monoclinic Rb2Sn2SbBi (Cm); PET-OMat-S+D3(BJ) (machine-learned potential); V/N: 39 A^3/atom
Nb2InC MAX phase (P6_3/mmc); PET-OMat-S (machine-learned potential); V/N: 16 A^3/atom